{"formula": "the reaction Rh(acac)(cod)* → Rh(cyclo[CH2CH2CHCHCH2CHCHCH])(acac)* + H* on Rh(111)", "case": "acac: acetylacetonate, cod: 1,5-cyclooctadiene", "xc": "RPBE//rev-vdW-DF2", "remark": "the reactant is unbound in this method, so this means little", "activation barrier from the adsorbed reactant [eV]": 1.06}
{"formula": "MoF5(OH) → MoF5 + OH (gas phase)", "xc": "PBE0-D3(BJ)//ωB97X-D3(BJ)", "remark": "not checked against measurements", "bond dissociation energy at 0 K [eV]": 2.73}